Formula & Case & Functional & Remark & Result \\
\hline
regular Si-O bond near the interface of SiO2 on Si0.75Ge0.25(001) strained to Si & 0.6 Å into the Si0.75Ge0.25 from interface 1, total charge 0, reaction: Si-O + H2O → Si-OH + H-O & r²SCAN + harmonic transition-state theory & one path at one site in one model; only H's modes are counted; no tunnelling; not checked against measurements & k_H/k_D for the forward reaction at 125 °C 4.0; k_H/k_D for the forward reaction at 400 °C 2.5 \\
O vacancy near the interface of an amorphous HfO2 layer on a MoS2 monolayer & 1.1 Å into the amorphous HfO2 from interface 1, total charge +1, reaction: H in the O vacancy → the vacancy + H on a nearby anion & r²SCAN+rVV10 + harmonic transition-state theory & one path at one site in one model; may include a change elsewhere in the stack; only H's modes are counted, with one too many at the saddle; no tunnelling; not checked against measurements & k_H/k_D for the forward reaction at 125 °C 1.2; k_H/k_D for the forward reaction at 400 °C 1.1 \\
near-interface V_O, monoclinic HfO2(001) on amorphous SiO2 & 0.5 Å into the monoclinic HfO2 from interface 2, total charge +1, reaction: H in the O vacancy → the vacancy + H on a nearby anion & r²SCAN + harmonic transition-state theory & one path at one site in one model; only H's modes are counted; no tunnelling; not checked against measurements & k_H/k_D for the forward reaction at 125 °C 2.0; k_H/k_D for the forward reaction at 400 °C 1.6; factor by which the reverse reaction is faster with hydrogen than with deuterium at 125 °C 3.7; factor by which the reverse reaction is faster with hydrogen than with deuterium at 400 °C 2.4 \\
an O vacancy near the interface of Al2O3 on cation-terminated In0.5Ga0.5As(001) & 5.8 Å into the amorphous Al2O3 from interface 1, the upper cation-terminated (001) face of In0.5Ga0.5As against Al2O3, total charge +1, reaction: H in the O vacancy → the vacancy + H on a nearby anion & r²SCAN + harmonic transition-state theory & one path at one site in one model; only H's modes are counted; no tunnelling; not checked against measurements & k_H/k_D for the forward reaction at 125 °C 1.7; k_H/k_D for the forward reaction at 400 °C 1.5 \\
a Si dangling bond (backed by one Ge, one O and one Si) near the interface of HfO2/SiO2 on Si0.5Ge0.5(001) strained to Si & 0.7 Å into the Si0.5Ge0.5 from interface 1, the upper (001) face of Si0.5Ge0.5 against SiO2, total charge 0, reaction: Si• + HF → Si-F + H & r²SCAN + harmonic transition-state theory & one path at one site in one model; the released atom ends up bonded, not free; only H's modes are counted, with one too many at the saddle; no tunnelling; not checked against measurements & k_H/k_D for the forward reaction at 125 °C 2.5; k_H/k_D for the forward reaction at 400 °C 1.6; factor by which the reverse reaction is faster with hydrogen than with deuterium at 125 °C 1.0; factor by which the reverse reaction is faster with hydrogen than with deuterium at 400 °C 1.0 \\
near-interface Si dangling bond (back bonds: 2 Si, 1 O) in HfO2 on Si(001) & 0.4 Å into the Si from interface 1, the upper (001) face of Si against HfO2, total charge 0, reaction: Si• + H2O → Si-OH + H & r²SCAN + harmonic transition-state theory & one path at one site in one model; the released atom ends up bonded, not free; only H's modes are counted, with one too many at the saddle; no tunnelling; not checked against measurements & k_H/k_D for the forward reaction at 125 °C 2.6; k_H/k_D for the forward reaction at 400 °C 1.6; factor by which the reverse reaction is faster with hydrogen than with deuterium at 125 °C 1.3; factor by which the reverse reaction is faster with hydrogen than with deuterium at 400 °C 1.1 \\
nitrogen vacancy near the SiO2/GaN(1-100) interface & 0.5 Å into the GaN from interface 1, total charge +1, reaction: the N vacancy + H2 → 2 H on its cations & r²SCAN + harmonic transition-state theory & one path at one site in one model; the start is hardly a minimum; the reactants have a lower arrangement; the start differs between HSE06 and r2SCAN; only H's modes are counted, with one too many at the saddle; no tunnelling; not checked against measurements & k_H/k_D for the forward reaction at 125 °C 1.0; k_H/k_D for the forward reaction at 400 °C 1.0 \\
non-defect In-O bond near the interface of a-InGaZnO4 covered by a-Al2O3 & 3.3 Å into the amorphous InGaZnO4 from interface 2, total charge 0, reaction: In-O + NH3 → In-NH2 + H-O & r²SCAN + harmonic transition-state theory & one path at one site in one model; only H's modes are counted; no tunnelling; not checked against measurements & k_H/k_D for the forward reaction at 125 °C 1.7; k_H/k_D for the forward reaction at 400 °C 1.5; factor by which the reverse reaction is faster with hydrogen than with deuterium at 125 °C 1.2; factor by which the reverse reaction is faster with hydrogen than with deuterium at 400 °C 1.2 \\
V_O near the a-Al2O3/a-InGa3Zn2O8 interface & 5.2 Å into the amorphous Al2O3 from interface 1, total charge +2, reaction: H in the O vacancy + H on a nearby anion → the vacancy + H2 & r²SCAN + harmonic transition-state theory & one path at one site in one model; the H2 is bound to the site; the reactants have a lower arrangement; only H's modes are counted; no tunnelling; not checked against measurements & k_H/k_D for the forward reaction at 125 °C 2.5; k_H/k_D for the forward reaction at 400 °C 1.7 \\
V_O close to the interface in SiO2/Si(001) model 2 & 5.0 Å into the amorphous SiO2 from interface 1, total charge 0, reaction: Si-Si + H2O → Si-OH + H-Si & r²SCAN + harmonic transition-state theory & one path at one site in one model; may include a change elsewhere in the stack; only H's modes are counted, with one too many at the saddle; no tunnelling; not checked against measurements & k_H/k_D for the forward reaction at 125 °C 1.9; k_H/k_D for the forward reaction at 400 °C 1.4; factor by which the reverse reaction is faster with hydrogen than with deuterium at 125 °C 1.0; factor by which the reverse reaction is faster with hydrogen than with deuterium at 400 °C 1.0 \\
interface between Si4O5N2 and Si(001) & Si dangling bond (backed by three Si, a model of the Pb1 centre) near the interface, 1.0 Å into the Si from interface 2, total charge 0, reaction: Si• + H2 → Si-H + H & r²SCAN + harmonic transition-state theory & one path at one site in one model; the released atom ends up bonded, not free; only H's modes are counted; no tunnelling; the same calculation in HSE06 missed its lab check & k_H/k_D for the forward reaction at 125 °C 4.6; k_H/k_D for the forward reaction at 400 °C 2.9; factor by which the reverse reaction is faster with hydrogen than with deuterium at 125 °C 2.9; factor by which the reverse reaction is faster with hydrogen than with deuterium at 400 °C 1.9 \\
an O vacancy near the interface of amorphous Al2O3 on amorphous InGaZn4O7 & 1.3 Å into the amorphous Al2O3 from interface 2, total charge +2, reaction: H in the O vacancy + H on a nearby anion → the vacancy + H2 & r²SCAN + harmonic transition-state theory & one path at one site in one model; may include a change elsewhere in the stack; the reactants have a lower arrangement; only H's modes are counted; no tunnelling; not checked against measurements & k_H/k_D for the forward reaction at 125 °C 3.5; k_H/k_D for the forward reaction at 400 °C 2.3 \\
near-interface Si dangling bond with three O neighbours in SiO2 on the polar 4H-SiC surfaces & 4.6 Å into the amorphous SiO2 from interface 1, the Si face, (0001), of 4H-SiC against SiO2, total charge 0, reaction: Si-H + H2O → Si-OH + H2 & r²SCAN + harmonic transition-state theory & one path at one site in one model; only H's modes are counted; no tunnelling; not checked against measurements & k_H/k_D for the forward reaction at 125 °C 4.3; k_H/k_D for the forward reaction at 400 °C 2.6; factor by which the reverse reaction is faster with hydrogen than with deuterium at 125 °C 1.5; factor by which the reverse reaction is faster with hydrogen than with deuterium at 400 °C 1.8 \\
an O vacancy near the interface of amorphous Al2O3 on amorphous In3GaZn2O8 & 0.4 Å into the amorphous Al2O3 from interface 1, total charge +2, reaction: H in the O vacancy + H on a nearby anion → the vacancy + H2 & r²SCAN + harmonic transition-state theory & one path at one site in one model; may include a change elsewhere in the stack; only H's modes are counted; no tunnelling; not checked against measurements & k_H/k_D for the forward reaction at 125 °C 3.5; k_H/k_D for the forward reaction at 400 °C 2.3; factor by which the reverse reaction is faster with hydrogen than with deuterium at 125 °C 2.3; factor by which the reverse reaction is faster with hydrogen than with deuterium at 400 °C 2.1 \\
regular Si-O bond near the interface of Al2O3 on Si(001) & 0.0 Å into the Si from interface 1, the upper (001) face of Si against Al2O3, total charge 0, reaction: Si-O + H2O → Si-OH + H-O & r²SCAN + harmonic transition-state theory & one path at one site in one model; the bonds that change differ from those named; only H's modes are counted; no tunnelling; not checked against measurements & k_H/k_D for the forward reaction at 125 °C 1.7; k_H/k_D for the forward reaction at 400 °C 1.5; factor by which the reverse reaction is faster with hydrogen than with deuterium at 125 °C 1.6; factor by which the reverse reaction is faster with hydrogen than with deuterium at 400 °C 1.5 \\
O vacancy near the interface of a-Al2O3 on In2O3(001) in the bixbyite (Ia-3) structure & 0.1 Å into the bixbyite In2O3 from interface 2, total charge +1, reaction: H in the O vacancy → the vacancy + H on a nearby anion & r²SCAN + harmonic transition-state theory & one path at one site in one model; may include a change elsewhere in the stack; only H's modes are counted; no tunnelling; not checked against measurements & k_H/k_D for the forward reaction at 125 °C 1.8; k_H/k_D for the forward reaction at 400 °C 1.6; factor by which the reverse reaction is faster with hydrogen than with deuterium at 125 °C 5.5; factor by which the reverse reaction is faster with hydrogen than with deuterium at 400 °C 2.7 \\
regular Hf-O bond near the interface of HfO2/nitrided SiO2 on Si(001) & 1.1 Å into the amorphous SiO2 from interface 2, the first interface of SiO2 with HfO2, total charge 0, reaction: Hf-O + H2 → Hf-H + H-O & r²SCAN + harmonic transition-state theory & one path at one site in one model; the bonds that change differ from those named; an end point may not be fully relaxed; only H's modes are counted, with one too many at the saddle; no tunnelling; not checked against measurements & k_H/k_D for the forward reaction at 125 °C 0.5; k_H/k_D for the forward reaction at 400 °C 0.9; factor by which the reverse reaction is faster with hydrogen than with deuterium at 125 °C 1.4; factor by which the reverse reaction is faster with hydrogen than with deuterium at 400 °C 1.2 \\
non-defect Zn-O bond near the interface of a-InGaZnO4 covered by a-HfO2 & 0.4 Å into the amorphous HfO2 from interface 1, total charge 0, reaction: Zn-O + H2O → Zn-OH + H-O & r²SCAN + harmonic transition-state theory & one path at one site in one model; only H's modes are counted; no tunnelling; not checked against measurements & k_H/k_D for the forward reaction at 125 °C 3.5; k_H/k_D for the forward reaction at 400 °C 2.2; factor by which the reverse reaction is faster with hydrogen than with deuterium at 125 °C 2.9; factor by which the reverse reaction is faster with hydrogen than with deuterium at 400 °C 2.0 \\
Ge dangling bond backed by two Si and one Ge near the interface of SiO2 on relaxed Si0.25Ge0.75(001) & 0.9 Å into the Si0.25Ge0.75 from interface 1, total charge +1, reaction: Ge-H + H on an anion → bare Ge + H2 & r²SCAN + harmonic transition-state theory & one path at one site in one model; the reactants have a lower arrangement; only H's modes are counted; no tunnelling; the same calculation in HSE06 missed its lab check & k_H/k_D for the forward reaction at 125 °C 3.5; k_H/k_D for the forward reaction at 400 °C 2.3 \\
a Si dangling bond (backed by two O and one Ge) near the interface of SiO2 on Ge(001) & 1.1 Å into the amorphous SiO2 from interface 2, total charge +1, reaction: Si-H + H on an anion → bare Si + H2 & r²SCAN + harmonic transition-state theory & one path at one site in one model; the bonds that change differ from those named; the reactants have a lower arrangement; only H's modes are counted, with one too many at the saddle; no tunnelling; the same calculation in HSE06 missed its lab check & k_H/k_D for the forward reaction at 125 °C 3.6; k_H/k_D for the forward reaction at 400 °C 1.9 \\
an N dangling bond (backed by two Si) near the interface of Si2N2O on Si(001) & 0.9 Å into the amorphous Si2N2O from interface 1, total charge -1, reaction: N-H + H in a bond of the channel → bare N + H2 & r²SCAN + harmonic transition-state theory & one path at one site in one model; the bonds that change differ from those named; only H's modes are counted; no tunnelling; not checked against measurements & k_H/k_D for the forward reaction at 125 °C 4.8; k_H/k_D for the forward reaction at 400 °C 2.6; factor by which the reverse reaction is faster with hydrogen than with deuterium at 125 °C 2.3; factor by which the reverse reaction is faster with hydrogen than with deuterium at 400 °C 2.1 \\
an In dangling bond (backed by two As and one O) near the interface of HfO2 on In-terminated InAs(001) & 0.3 Å into the InAs from interface 1, the upper cation-terminated (001) face of InAs against HfO2, total charge 0, reaction: In-H → bare In + H in a nearby bond & r²SCAN + harmonic transition-state theory & one path at one site in one model; the bonds that change differ from those named; only H's modes are counted, with one too many at the saddle; no tunnelling; not checked against measurements & k_H/k_D for the forward reaction at 125 °C 0.9; k_H/k_D for the forward reaction at 400 °C 0.9; factor by which the reverse reaction is faster with hydrogen than with deuterium at 125 °C 1.1; factor by which the reverse reaction is faster with hydrogen than with deuterium at 400 °C 1.0 \\
Si DB (back bonds: 2 Ge, 1 Si) near the HfO2/SiO2/Si0.75Ge0.25(001) interface (Si0.75Ge0.25 pseudomorphic to Si) & 0.6 Å into the Si0.75Ge0.25 from interface 4, the lower (001) face of Si0.75Ge0.25 against SiO2, total charge 0, reaction: Si-H + HF → Si-F + H2 & r²SCAN + harmonic transition-state theory & one path at one site in one model; only H's modes are counted; no tunnelling; not checked against measurements & k_H/k_D for the forward reaction at 125 °C 2.8; k_H/k_D for the forward reaction at 400 °C 2.0 \\
O vacancy near the interface of an amorphous SiO2 layer on a MoS2 monolayer & 2.5 Å into the amorphous SiO2 from interface 1, total charge 0, reaction: Si-Si + H2O → Si-OH + H-Si & r²SCAN+rVV10 + harmonic transition-state theory & one path at one site in one model; the reactants have a lower arrangement; only H's modes are counted; no tunnelling; not checked against measurements & k_H/k_D for the forward reaction at 125 °C 3.6; k_H/k_D for the forward reaction at 400 °C 2.4 \\